- bare monoclinic HfO2(001), Cl atom (bonded to Si, and to Hf of the surface) of intact adsorbed SiMe3Cl, coverage 0.95 per nm²: r²SCAN ΔSCF on r²SCAN+rVV10 geometries (remark: its lab check passed, but had no case like this; the surface is metastable, as it has a lower form; at best metastable, as a reacted form is lower; a bond of the surface opens) Cl 2p3/2 BE (vs. E$_{vac}$ of the adsorbate-free surface, one-point calibration to experiment) 206.33 eV
- (111) surface of iridium with 25% of its fcc hollows occupied by oxygen in a 2×2 superstructure, Cl atom (bonded to Sn; one of 2 alike) of intact adsorbed SnCl4, coverage 0.98 per nm²: RPBE ΔSCF on r²SCAN+rVV10 geometries (remark: its lab check passed, but had no case like this; at best metastable, as a reacted form is lower) Cl 2p3/2 core-level binding energy (CLBE, Fermi-level reference, aligned to one measured peak) 197.81 eV
- clean (0001) surface of cobalt, Cl atom (bonded to Zr, and to Co of the surface; one of 2 alike) of intact adsorbed ZrCl4, coverage 1.19 per nm²: r²SCAN ΔSCF on r²SCAN+rVV10 geometries (remark: its lab check passed, but had no case like this) Cl 2p3/2 core-level binding energy (CLBE, Fermi-level reference, aligned to one measured peak) 198.48 eV